With PBEsol ΔSCF on r2SCAN+rVV10 geometries, we obtain for fluorinated MgO(111), with 13.1 bridging F per nm² (remark: its lab check passed, but had no case like this; its calibration, in a metal, may not carry over) a Mg 2p3/2 core-electron binding energy (CEBE) in the slab interior at ~3 Å depth, referred to vacuum and anchored to one measured line of 55.66 eV.